{"compound": "F segregant at the N-terminated Cu(111)/WC-type TaN(0001) coincidence interface", "system": "most stable site, solute coverage 1 atom per 0.66 nm², 4:3 coincidence cell, 30° rotation, TaN strained -0.6% and -0.6%", "method": "r2SCAN meta-GGA", "remark": "an idealized interface, with no sites tried inside the TaN", "minimum F-Cu distance from the solute [Å]": 2.08, "minimum F-N distance from the solute [Å]": 2.71, "Bader charge on the F solute atom [e]": -0.75, "Voronoi cell volume of the F solute [Å^3]": 11.1}